Simulation summary

α-cristobalite SiO2(101) slab with single (Q3) silanols at a coverage of 4.9 nm⁻², C atom (in C6H19AlN3; bonded to 3 H and N; C-N 1.44 Å; one of 4 alike) of reacted Al(NMe2)3 (turned into C6H19AlN3 (with H from the slab, on O)), surface coverage 0.61 nm⁻² by HSE06 ΔSCF on r2SCAN+rVV10 geometries (remark: its lab check passed, but had no case like this; other products may be lower) -> core-level C 1s binding energy (from the vacuum level of the adsorbate-free surface, calibrated to one measured line) 291.21 eV
Mo(110), with half a layer of O in threefold hollows (2×1), C atom (bonded to 3 H and C; one of 3 alike) of intact adsorbed tBuCOOH, coverage 0.89 per nm² by PBEsol ΔSCF on r2SCAN+rVV10 geometries (remark: its lab check passed, but had no case like this; the hole is probably overscreened in this small cell; a charge-transfer final state, so the main line may lie higher) -> core-level C 1s binding energy (from the Fermi level, calibrated to one measured line) 285.53 eV
Si(100)-(2×1):H with H–Si–Si–H dimers, C atom (in C7H10Ru; bonded to 3 H and C) of the adsorbed product of the step Si-H* + Ru(EtCp)(dmpd) → Si-Ru(EtCp)* + Hdmpd (dmpd = 2,4-dimethylpentadienyl), surface coverage 0.85 nm⁻² by HSE06 ΔSCF on r2SCAN+rVV10 geometries (remark: its lab check passed, but had no case like this; the product may have lower forms) -> core-level C 1s binding energy (from the vacuum level of the adsorbate-free surface, calibrated to one measured line) 289.71 eV
gaseous bis(N,N'-diisopropylacetamidinato)magnesium (Mg(iPr-amd)2), C atom (bonded to 2 N and C; one of 2 alike), molecule in vacuo by r2SCAN ΔSCF on r2SCAN+rVV10 geometries (remark: its lab check passed, but lacked some of these elements) -> core-level C 1s binding energy (from the vacuum level, calibrated to one measured line) 291.63 eV, core-level C 1s binding-energy shift (relative to C bonded to 4 H in gaseous CH4) 0.79 eV, initial-state part of the C 1s shift (relative to C bonded to 4 H in gaseous CH4) 2.26 eV, final-state (screening) part of the C 1s shift (relative to C bonded to 4 H in gaseous CH4) -1.47 eV